* gaseous GeBrI3⁺, doublet, rearranged, cation of: bromotriiodogermane: ωB97X-D3(BJ) Ge-Br distance 2.227 Å, shortest Ge-I distance 2.411 Å